Crystal, Symmetry, Theory, Result
LaSc(BO₃)₂, "R-3, #148", DFT (r2SCAN), "electronic permittivity 3.46; lowest optical vibration at Γ 91 cm⁻¹; highest vibration at Γ, with the longitudinal shift 1372 cm⁻¹"
LaPrNi₈Ru₂(010) slab, "C222, #21", DFT (r2SCAN), surface energy 1.82 J/m²